Simulation summary

Calculations on CuAuSn in #139 (single-crystalline, specularity parameter p = 0, average over crystal orientations) with RPBE + a Boltzmann size-effect model (remark: not checked against measurements; its bulk resistivity comes from a calculation that missed its lab check) yield a 295 K resistivity of a 5 nm-thick film of 25.0 μΩ cm, a 295 K resistivity of a 10 nm-thick film of 19.5 μΩ cm, a 295 K resistivity of a 20 nm-thick film of 16.6 μΩ cm and a 295 K resistivity of a 50 nm-thick film of 14.9 μΩ cm.
Calculations on Ta2Si in I4/mcm ((110) top surface, current along [001], single crystal with fully diffuse surfaces) with r2SCAN + a Boltzmann size-effect model (remark: not checked against measurements; its bulk resistivity comes from a calculation that missed its lab check) yield a 295 K resistivity of a 5 nm-thick film of 37.0 μΩ cm, a 295 K resistivity of a 10 nm-thick film of 32.6 μΩ cm and a 295 K resistivity of a 20 nm-thick film of 30.2 μΩ cm.
With r2SCAN + a Boltzmann size-effect model, we obtain for delta-Ni5Ga3 ((001) surface on top, [110] current flow, single-crystal, purely diffuse surfaces, a the shorter of the a and b axes) (remark: not checked against measurements; its bulk resistivity comes from a calculation that missed its lab check) a 295 K resistivity of a 5 nm-thick film of 27.7 μΩ cm, a 295 K resistivity of a 10 nm-thick film of 21.0 μΩ cm and a 295 K resistivity of a 20 nm-thick film of 17.4 μΩ cm.
Calculations on TiB in #62 ((110)-oriented single crystal, current direction [001], completely diffuse boundary scattering at the surfaces) with r2SCAN + a Boltzmann size-effect model (remark: not checked against measurements; its bulk resistivity comes from a calculation that missed its lab check) yield a 295 K resistivity of a 5 nm-thick film of 41.6 μΩ cm, a 295 K resistivity of a 10 nm-thick film of 31.5 μΩ cm and a 295 K resistivity of a 20 nm-thick film of 26.4 μΩ cm.
Calculations on B2 ScCu ((111) single crystal, in-plane transport perpendicular to [10-1], fully diffuse surface scattering (p = 0)) with r2SCAN + a Boltzmann size-effect model (remark: not checked against measurements; its bulk resistivity comes from a calculation that missed its lab check) yield a 295 K resistivity of a 5 nm-thick film of 33.5 μΩ cm, a 295 K resistivity of a 10 nm-thick film of 27.7 μΩ cm and a 295 K resistivity of a 20 nm-thick film of 25.0 μΩ cm.
Calculations on ScCu2 in I4/mmm (averaged over orientations, single crystal with fully diffuse surfaces) with r2SCAN + a Boltzmann size-effect model (remark: not checked against measurements; its bulk resistivity comes from a calculation that missed its lab check) yield a 295 K resistivity of a 5 nm-thick film of 26.6 μΩ cm, a 295 K resistivity of a 10 nm-thick film of 19.9 μΩ cm, a 295 K resistivity of a 20 nm-thick film of 16.2 μΩ cm and a 295 K resistivity of a 50 nm-thick film of 14.0 μΩ cm.
Calculations on C15 Al2Sc ((001) single crystal, in-plane transport perpendicular to [110], fully diffuse surface scattering (p = 0)) with r2SCAN + a Boltzmann size-effect model (remark: not checked against measurements; its bulk resistivity comes from a calculation that missed its lab check) yield a 295 K resistivity of a 5 nm-thick film of 27.3 μΩ cm, a 295 K resistivity of a 10 nm-thick film of 22.0 μΩ cm and a 295 K resistivity of a 20 nm-thick film of 18.9 μΩ cm.
With r2SCAN + a Boltzmann size-effect model, we obtain for D022 TaNi3 in #139 ((101)-oriented single crystal, current direction [010], completely diffuse boundary scattering at the surfaces) (remark: not checked against measurements; its bulk resistivity comes from a calculation that missed its lab check) a 295 K resistivity of a 5 nm-thick film of 16.3 μΩ cm, a 295 K resistivity of a 10 nm-thick film of 12.8 μΩ cm and a 295 K resistivity of a 20 nm-thick film of 10.9 μΩ cm.